Task: estimate the MACE-MPA-0 (machine-learned potential) result for skutterudite LaOs₄P₁₂.
Answer: E_form -0.6 eV atom⁻¹

Q: What does SCAN give for Ni₄GeSi₃ (space group P2₁) (remark: doubtful: it includes the strain energy of another functional's geometry)?
A: The E_form is -0.5 eV atom⁻¹.

Q: What does PBE+U give for Ag2CoMnF7 (space group Imma)?
A: The E_form is -2.1 eV atom⁻¹.

Q: What does r2SCAN+D3(BJ) give for W₄S₃Se₅ (space group Cm) (Cm ordered phase, 50% dissimilar pairs)?
A: The E_form is -0.7 eV atom⁻¹.